First-principles data

| crystal | symmetry | system | method | remark | result |
|---|---|---|---|---|---|
| O | C2/m | under an applied pressure of 4.5 GPa | TASK | doubtful | orientationally averaged effective hole mass (harmonic average) 1.382 m_0 |
| intermetallic PtPd3Ni4 | I4/mmm | - | vdW-DF-cx | - | magnetic moment 0.53 μB per atom |
| intermetallic Au7AgCuSn3 | Imm2 | uniaxial strain ε = +2.4% along [010] | r2SCAN | - | average volume per atom 18.6 Å³/atom |
| intermetallic Mo3Pd | Pm-3n | - | HISS | - | average volume per atom 15.0 Å³/atom |
| calcium copper zinc germanide (CaCuZnGe2) | I-4m2 | - | HSE06 | - | electronic DOS in a window of about ±0.2 eV centered on the Fermi energy 0.158 states/eV per atom; isotropic shear modulus μ (Hill approximation) 47.85 GPa; E_VRH 117.9 GPa; C11 140.0 GPa; C12 27.23 GPa; C13 44.69 GPa |
| AuC2GeHf4 | P-6m2 | - | MVS | - | electronic DOS in a window of about ±0.2 eV centered on the Fermi energy 0.417 states/eV per atom |
| Cu3Al3SiSe8 | P-4 | - | PET-MAD-S 1.6 (machine-learned potential) | - | heat of formation -0.71 eV per atom |
| Hf4Ru3Zn | P4/mmm | at 2 GPa | r2SCAN+SOC | - | computed energy gap 0.00 eV |
| barium strontium silver phosphide (BaSrAg2P2) | P-3m1 | - | MACE-MPA-0 (machine-learned potential) | - | isotropic shear modulus μ (Hill approximation) 31.86 GPa; E_VRH 79.99 GPa; C11 113.9 GPa; C12 41.22 GPa; C13 30.36 GPa; C33 73.24 GPa |
| InAl4Sb4As | I-4 | - | r2SCAN | - | C13 41.54 GPa; C33 86.59 GPa; C44 41.21 GPa; Hill-averaged Poisson ratio 0.260; hardness (Vickers, empirical estimate) 4.874 GPa; isotropic aggregate VP 4.708 km s⁻¹ |
| CGaTi2 MAX phase | - | under biaxial strain of -3% in the (11-20) plane | r2SCAN | - | ε⊥ (normal to the (11-20) plane) 1.540 % |
| Al3B4P5As2 | Imm2 | - | PET-OMAD-S+D3(BJ) (machine-learned potential) | - | ΘD (elastic) 605.7 K |